Simulation summary

PBEsol gives the U-Ir-Tl-In compound U$_{4}$Ir$_{4}$TlIn (P4/m) a mean atomic volume of 20.1 A^3/atom. SevenNet-0 (machine-learned potential) gives ordered SnS$_{0.2}$Te$_{0.8}$ (R-3m) (+1% biaxial strain in the (10-10) plane) a total energy per atom referenced to zero strain of 0.872 meV per atom and a mean biaxial stress (tension positive) of 0.470 GPa. PET-OMat-S (machine-learned potential) gives HgAlBSnO$_{6}$ (R3) a mean atomic volume of 12.4 A^3/atom. AM05 predicts that SnAg$_{2}$SbBi$_{2}$ (Cm) has an electronic DOS in a window of about ±0.2 eV centered on the Fermi energy of 0.370 states/eV per atom. SevenNet-0 (machine-learned potential) gives the Ca-Co-Zn compound Ca$_{2}$Co$_{3}$Zn (R-3m) (remark: without LO-TO splitting) a top zone-centre optical mode of 228 1/cm. PBEsol gives Nb4MoSi3C8 (P3m1) (+0.8% biaxial strain in the (0001) plane) a mean atomic volume of 12.5 A^3/atom. LDA gives ordered Rb$_{0.5}$Li$_{0.5}$HBrCl (C2) (-2.4% uniaxial strain along [010]) an orientationally averaged effective hole mass (harmonic average) of 1.964 m₀. GW (G₀W₀@r²SCAN) gives ordered Mg$_{0.5}$Zn$_{0.5}$S$_{0.5}$Se$_{0.5}$ (Pm) (+1.6% biaxial strain in the (001) plane) a calculated smallest valence-to-conduction band gap at the same k-point of 3.626 eV. HSE06 gives delafossite CuAlO$_{2}$ (R-3m) (+2% uniaxial strain along [0001], other dimensions held) a calculated E$_{g}$ of 3.26 eV. PBEsol predicts that AlC$_{4}$O$_{2}$F$_{2}$ (P-1) (on the lattice of TlC4O2F2) has an electronic DOS in a window of about ±0.4 eV centered on the Fermi energy of 0.180 states/eV per atom. EAM (force field) gives the Mg-Pt-Al compound Mg$_{2}$PtAl (P6$_{3}$/mmc) a Hill shear modulus of 13.47 GPa, a VRH Young's modulus of 37.21 GPa, a second-order elastic constant C$_{11}$ of 92.51 GPa, a second-order elastic constant C$_{12}$ of 74.34 GPa, a second-order elastic constant C$_{13}$ of 43.53 GPa and a second-order elastic constant C$_{33}$ of 43.02 GPa. HSEsol gives LiFeBr$_{2}$I$_{2}$ (C2) (+0.75% biaxial strain in the (001) plane) an orientationally averaged effective hole mass (harmonic average) of 3.256 m₀ and a maximum spin magnetic moment on a single atom of 3.952 μB.